Calculated properties

As1 Bi2 Ga5 P2 (C2) was studied in PBEsol, where its formation energy from the elements equals -0.16 eV atom⁻¹.

Ca2 K1 O5 Ta1 (Immm) was studied in r²SCAN, where its formation energy from the elements equals -3.05 eV atom⁻¹.